First-principles data

We ran CCSD(T)//ωB97X-D3(BJ) on the reaction SiHFI(g) + e⁻ → SiFI⁺(g) + H⁻(g) + e⁻ (remark: not checked against measurements) and found that its 0 K thermochemical threshold energy is 10.65 eV.

We ran r2SCAN+rVV10//rev-vdW-DF2 on H loss from adsorbed Ni(CH2CHCH2) to give Ni(CH2CHCH)* and H* on Al/Ni-terminated NiAl(110) with 12.8 atoms/nm² of predeposited Al (simulation cell of 0.94 nm² in the surface plane) (remark: this method puts whole depositions too far uphill) and found that its reaction energy with each species adsorbed separately is 0.61 eV.